amorphous InGaZnO₄ quenched at 270 K/ps, O atom (neighbours In at 2.05 Å (which has 5 O), In at 2.08 Å (5 O), Zn at 2.14 Å (5 O)), defect-free, quenched sample 4 by HSE06 ΔSCF on r2SCAN geometries (remark: not checked against measurements; a learned potential made the glass) => ΔE_B(O 1s) with respect to the pristine-film O average -0.77 eV